First-principles data

compound & case & method & remark & E_seg (vs. most stable site in bulk NiSi, negative = bound) [eV] \\
\hline
interstitial O at the asymmetric 104° grain boundary (2 -3 5)/(-1 0 -1) in MnP-type NiSi & site ranked 3 of 156 from the most stable by a learned potential, 0.79 solute atoms per nm² & RPBE & not checked against measurements; the solute changed the boundary's structure; may depend on the cell's size & -1.80 \\